Simulation summary

When the etch step (*Ge)2(*SiH)GeH + HCl(g) → (*Ge)2GeHCl + *SiH2 (HCl breaking the Ge-Si dimer bond) on Si0.5Ge0.5(100)-(2×1), with one H on each dimer atom (1.22 nm² cell) is calculated with transition-state theory on RPBE//r²SCAN+rVV10 (remark: r2SCAN+rVV10 missed its lab check on barriers; one random arrangement of the alloy), the log10 of the pseudo-first-order rate constant in s⁻¹ per free site, from the gas at 1 Torr and 25 °C is -22.2, the log10 of the pseudo-first-order rate constant in s⁻¹ per free site, from the gas at 1 Torr and 250 °C is -11.3 and the log10 of the pseudo-first-order rate constant in s⁻¹ per free site, from the gas at 1 Torr and 600 °C is -5.4.
When ZrN (space group Fm-3m, #225) is calculated with r2SCAN (remark: not checked against measurements), the bulk ballistic conductance per unit area along [1-21] at 300 K is 1.13 ×10¹⁵ S/m².